Formula  System  Theory  Remark  Migration barrier over 10 Å from the lowest-energy site [eV]
In interstitial defect in hydrogenated amorphous silicon nitride with excess Si (SiN:H, 13 at.% H)  charge +1, mean over cells  DFT-r2SCAN  not checked against measurements; the glass is a bond-switching model; an electronic state is unsure; a lower path may be missing  3.31
extra Al atom in amorphous SiO2 with one OH group per six Si  charge +1, mean over cells  PBEsol on r2SCAN geometries  not checked against measurements; the glass is a bond-switching model; a lower path may be missing  3.60
one In interstitial in FSG (SiOF) with 7% F  charge +1, mean over cells  DFT-r2SCAN  not checked against measurements; the glass is a bond-switching model  1.10
single Cu interstitial in a-C:H with 36% H content  charge 0, mean over cells  DD-PBE0 on r2SCAN geometries  not checked against measurements; the glass is a bond-switching model  1.60
an extra Na atom in amorphous LaAlO3  charge +1, mean over cells  r2SCAN+rVV10 on r2SCAN geometries  not checked against measurements; a learned potential made the glass  1.90
one excess Ca atom in organosilicate low-k dielectric (SiCOH) with 1/4 of bridges as CH2  charge +2, mean over cells  DFT-r2SCAN  not checked against measurements; the glass is a bond-switching model  1.54
molybdenum interstitial in amorphous Ga2O3  charge +4, mean over cells  HSE06 on r2SCAN geometries  not checked against measurements; a learned potential made the glass; a saddle is unconfirmed; a lower path may be missing  5.25
molybdenum interstitial in amorphous HfSiO4  charge +2, mean over cells  DFT-r2SCAN  not checked against measurements; a learned potential made the glass  2.49